| formula | space group | system | theory | result |
|---|---|---|---|---|
| CsTh2Te6 | Amm2 | (001) face, another cut of the same face | DFT-PBE | surface energy γ 0.34 J/m2 |
| NaAgH2 | I-42d | - | DFT-HSE06 | calculated band gap E_g 2.92 eV |